{"formula": "amorphous InGaZnO4 (a-InGaZnO4)", "case": "O atom (bonded to 1 In and 2 Ga; 2.49 Å from the defect) at interstitial H (charge -1; as H on metal; nearest metals Ga at 1.9 Å, In at 1.9 Å, Ga at 3.2 Å, Ga at 3.2 Å and Ga at 3.4 Å)", "xc": "r2SCAN", "remark": "not checked against measurements; a learned potential made the glass; usually not the lowest form at this charge; includes a lasting rearrangement of the glass; without the cell's charged background, about 0.2 eV higher per unit of positive charge; with the core hole its sign may differ", "ΔE_B(O 1s, initial state) with respect to the pristine-film O average [eV]": -0.25, "defect-induced initial-state shift in the O 1s binding energy of the same atom [eV]": -0.61}